First-principles data

CuBS2 [#33] / DD-RSH-CAM with spin-orbit coupling / theoretical E_g^dir − E_g (DD-RSH-CAM): 0.21 eV
magnesium pyrosulfate [#1] / DD-RSH-CAM / theoretical E_g^dir − E_g (DD-RSH-CAM): 0.00 eV